1. aqueous conversion of [Ni(HO2)(H2O)5]⁺ (octahedral, triplet, ligand bound by 1 O, protonated at O) to [Ni(HO2)(H2O)4]⁺ (square pyramidal, triplet, ligand bound by 1 O, protonated at O), balanced by liquid water; ligand, in any protonation state: peroxide: LC-ωPBE-D3(BJ)/SMD//B3LYP-D4 with no outer waters (remark: not checked against measurements) standard Gibbs energy difference (products − reactants) at 25 °C 13.0 kJ mol⁻¹
2. a-InGaZnO4 containing one V_O, independent structural model 1 with 168 atoms: r²SCAN (remark: a learned potential made the glass; not checked against measurements) ⟨E⟩ over all locally relaxed O sites minus E of the most stable configuration found, charge state +2 1.65 eV, standard deviation of the energy over all oxygen sites, charge +2, each only locally relaxed 0.68 eV
3. gas-phase reaction Al(allyl)Me2 → AlMe2 + allyl: CCSD(T)//PBE0-D3(BJ) (remark: not checked against measurements; the program warned about an electronic state) BDE at 298 K 287.9 kJ mol⁻¹
4. CuAl2 [I4/mcm], P migration by the interstitial mechanism: PBEsol on rescaled r2SCAN geometries (remark: not checked against measurements) activation energy for migration along [001] neglecting zero-point energy 0.38 eV, energy barrier for [001] diffusion with zero-point vibrational energy from r2SCAN 0.36 eV
5. orthorhombic V2B3 [No. 63]: PBEsol (remark: not checked against measurements) e-ph coupling constant 0.268, transport electron-phonon coupling constant λtr along a 0.275, transport electron-phonon coupling constant λtr along b 0.279, λtr along the c axis 0.282, logarithmically averaged phonon energy ħω_log 42.9 meV
6. polar o-phase (Pca21) HfO2 (111) film with 3 layers of metal ions and vacuum on both sides, polar c axis, coverage of 4 H2O per 45 Å² on each face: r2SCAN+rVV10 (remark: not checked against measurements) normalised mid-film polar displacement δ/δ_bulk along the bulk displacement direction 72 %, abs. IP polar displacement, cations vs. anions, film center 0.207 Å, polar displacement of cations relative to anions at the film center, toward the positive surface 0.068 Å
7. gas-phase reaction SbH2(SiMe3) → SbH + SiHMe3: r2SCAN-D4//PBE0-D3(BJ) (remark: not checked against measurements) ΔrH(298 K) 120.4 kJ mol⁻¹
8. amorphous Al2O3 surface with 7.2 F atoms per nm², reaction HfCl4 → HfCl3* + Cl*, surface cell area 1.11 nm²: r2SCAN+rVV10 (remark: this method missed its lab check on barriers; an unconfirmed saddle; includes a rearrangement of the surface; one patch of a glass that a learned potential made; the slab has a lower form) activation energy Ea referenced to the adsorbed state 0.18 eV
9. a shorted capacitor of tetragonal (P4mm) BaTiO3 (001) between TiC(001) electrodes, 16 cation planes thick, ending in TiO2 below and BaO above, rock-salt TiC strained to fit the film, abrupt single-domain model, polarized away from the top interface, planes counted from the interface that the polarization points away from: r2SCAN+rVV10 (remark: not checked against measurements; the electrode is strained by up to 8.2%) mean Bader charge per cation in cation plane 7 1.56 e, mean Bader charge per cation in cation plane 8 2.28 e, mean Bader charge per cation in cation plane 9 1.56 e, mean Bader charge per cation in cation plane 10 2.28 e, mean Bader charge per cation in cation plane 11 1.56 e, mean Bader charge per cation in cation plane 12 2.28 e
10. SiCH2CHCH2 adsorbed on Si-terminated CoSi2(111): rev-vdW-DF2 shortest adsorbate-surface Si-Si bond length 2.45 Å, shortest Si–Co bond length between adsorbate and surface 2.48 Å, longest C–H bond in the adsorbed species 1.10 Å, d_max(C-C) within the adsorbate 1.48 Å, internal C-Si bond length of the adsorbate 1.94 Å
11. Ru(0001) with 1 ML of H in fcc sites, O atom (in C3H2CoNO4; bonded to N, and to 2 Ru of the surface) of reacted Co(CO)3(NO) (turned into C3HCoNO4 (with H from the slab, on H and Ru)), coverage 0.99 × 10¹⁴ cm⁻²: RPBE ΔSCF on r2SCAN+rVV10 geometries (remark: not checked against measurements; other products may be lower) BE(O 1s) + Φ(adsorbate-free surface) − BE(O 1s, O bonded to N in Co(CO)3(NO) gas) -4.10 eV
12. zincblende gallium arsenide, O interstitial defect, -2 charge state, 1 × 10²⁰ defects per cm³, excluding phonon scattering by free carriers: r2SCAN + T-matrix and Boltzmann transport (remark: this method missed its lab check on dopants that give free carriers; the defect's scattering is probably a little low) decrease in the lattice contribution to the thermal conductivity at 300 K 46 %, extra thermal resistivity at T = 300 K 20 m K/kW
13. β-Si3N4(0001) with NH2 and NH coverages of 6.0 and 6.0 nm⁻², etch step (*N)2(*NH)SiH + H2O(g) → (*N)2SiH(OH)···*NH2 (H2O adding across the Si-N back bond (to *NH)), cell area 1.50 nm²: HSE06-D3(BJ)//r2SCAN+rVV10 (remark: r2SCAN+rVV10 missed its lab check on barriers) forward barrier from the adsorbed state 1.61 eV, transition-state energy minus the sum of the isolated reactant energies 1.19 eV, back-reaction barrier 0.68 eV
14. gaseous MoBr4: ωB97X-D3(BJ) molecular dipole moment 0.00 D
15. gas-phase dissociative ionization e⁻ + InH3(NMe3) → InH3⁺ (as loosely held pieces) + NMe3 + 2 e⁻: ωB97M-V//ωB97X-D3(BJ) (remark: not checked against measurements) thermochemical reaction threshold ΔE(0 K) 10.57 eV
16. amorphous indium gallium zinc oxide with an atomic ratio of In:Ga:Zn = 1:1:2, Zn atom (bonded to 4 O; 3.57 Å from the defect) at an O vacancy (charge 0; the missing O was bonded to 1 In, 1 Ga and 2 Zn; nearest metals Zn at 1.6 Å, In at 1.9 Å, Zn at 2.3 Å, Ga at 2.5 Å and Zn at 3.2 Å): r²SCAN (remark: not checked against measurements; a learned potential made the glass; it may ionize in a larger cell; includes a lasting rearrangement of the glass; with the core hole its sign may differ) initial-state Zn 1s core-level binding energy shift relative to the Zn average in the defect-free film -0.62 eV, initial-state contribution to the Zn 1s binding energy shift, referenced to the same atom with no defect present -0.08 eV
17. boron–neon neutral-atom pair in isolation, lowest-lying state found, unrestricted orbitals: scalar-relativistic r2SCAN total spin squared ⟨S²⟩ at an interatomic distance of 1.2 Å 0.76, total spin squared ⟨S²⟩ at an interatomic distance of 1.3 Å 0.76, total spin squared ⟨S²⟩ at an interatomic distance of 1.4 Å 0.76, total spin squared ⟨S²⟩ at an interatomic distance of 1.5 Å 0.76, total spin squared ⟨S²⟩ at an interatomic distance of 1.6 Å 0.76, total spin squared ⟨S²⟩ at an interatomic distance of 1.8 Å 0.76
18. otherwise H-covered 4H-SiC(11-20), gain peak (mostly the Si-H stretch of SiH3 bonded to C; the higher in wavenumber of 2 such) in the infrared difference spectrum (after less before, reacting groups only, field normal to the surface, 20 cm-1 line width) of the step SiH4(g) → SiH3* + H* (at two bonded surface atoms (bare Si and bare C)), 1.1 nm² cell: r2SCAN+rVV10 (remark: not checked against measurements; the product may have lower forms) gain in integrated IR intensity per cell, taken as that of one line of matching height 14 km/mol
19. amorphous indium gallium zinc oxide with an atomic ratio of In:Ga:Zn = 1:2:1, H atom (no metal; nearest O at 2.44 and 2.65 Å; H at 0.748 Å) at an O vacancy holding two H (charge +1; as H2; the missing O was bonded to 1 In, 1 Ga and 1 Zn; nearest metals Ga at 2.0 Å, Zn at 2.0 Å, In at 2.9 Å, Ga at 3.1 Å and Ga at 3.2 Å): HSE06 on r2SCAN geometries (remark: a learned potential made the glass; this form is never the stable one in HSE06) s-projected atomic spin population (PAW sphere) 0.010 electrons
20. one Ti atom adsorbed on 6% biaxially tensile-strained free-standing pristine monolayer 1H-MoS2: RPBE on r2SCAN+rVV10 geometries (remark: not checked against measurements; may not be converged; a trap on the path costs more to leave; the highest hop lies on one face, not in the crossing) through-sheet diffusion barrier from where the atom lands 0.51 eV
21. O interstitial in an amorphous ZrO2 stack between TiN(001) electrodes with 5.2 nm⁻² excess O, d = 1.9 Å from the electrode's outermost plane, interface 1, 8.6×10¹³ cm^-2: PBEsol (remark: one site in one model) Bader electrons gained by the electrode from the defect -0.87, Bader charge on O -1.17 e
22. SiClCH3(ads) → SiCH3(ads) + Cl(ads) on the Ni(111) surface: harmonic transition-state theory on r2SCAN+rVV10//rev-vdW-DF2 (remark: the same calculation in rev-vdW-DF2 missed its lab check on barriers) log10 of the forward rate coefficient in s⁻¹ at 200 °C 11.2, log10 of the forward rate coefficient in s⁻¹ at 300 °C 11.4, log10 of the forward rate coefficient in s⁻¹ at 400 °C 11.6, log10 of the reverse rate constant in s⁻¹ at 300 °C, per site at unit coverages 6.4
23. bare (10-10) facet of hexagonal wurtzite ZnO, surface O atom (bonded to 3 Zn, and to Hf of the adsorbate; level with the adsorbate-free surface's top heavy atom) beside the adsorbed product of the step Hf(NEtMe)4 → Hf(NEtMe)3* + NEtMe*, coverage 0.75 × 10¹⁴ cm⁻²: r2SCAN+rVV10 (remark: the product may have lower forms) O-Zn bond length (min) 1.95 Å, longest O–Zn bond 2.03 Å, length of the O-Hf bond to the adsorbed species 2.12 Å
24. H at the coincidence interface between Cu(111) and bilayer graphene, most stable site, one solute atom per 0.66 nm², matched at 12:13 surface cells, rotated by 16.1°, graphene strained by -1.5% and -1.5%: r2SCAN+rVV10 (remark: an idealized interface, with no sites tried inside the graphene) minimum H-Cu distance from the solute 1.70 Å, Bader charge on the H solute atom -0.30 e, μ_Hirshfeld(H solute) 0.00 μB, V_Voronoi of the H solute 10.1 Å³